DFT results

With WC, we obtain for TiW₄ (#166) a DOS within ~0.2 eV of EF of 0.443 states/eV per atom.